Calculated properties

compound & symmetry & case & theory & remark & largest local magnetic moment (spin contribution) [μ_B] \\
\hline
NaFe2O3 & P-3m1 & +1.5% uniaxial strain along [1-100] & DFT (PBEsol) & not the ground state & 3.838 \\